Computed values

Task: estimate the DFT (r2SCAN) result for Mo replacing W at the (112)[1-10] STGB in C11b WSi2 (substituting on the most compressed W site, one solute atom per 0.82 nm²) (remark: not checked against measurements).
Answer: segregation energy from a substitutional site in bulk WSi2 (negative if bound) -0.01 eV